Calculated properties

Si: silicon with 1 Cu and 2 H added, and 1 Si removed, in charge state −1, structure abd01a | r2SCAN | energy relative to the initial configuration: 0.04 eV
MoS2: monolayer MoS2 with 1 Ni and 3 O added, structure 7e9cc3 | r2SCAN | energy relative to the initial configuration: -0.24 eV
HfO2: polar orthorhombic HfO2 with 1 O, 1 Si, 1 Y and 1 H added, and 2 Hf removed, in charge state −2, structure 3add8c | PBEsol | energy relative to the initial configuration: 0.13 eV
GaN: GaN with 1 C, 1 Mg and 1 H added, and 1 Ga and 1 N removed, in charge state −1, structure 73acf5 | PBEsol | energy relative to the initial configuration: -1.64 eV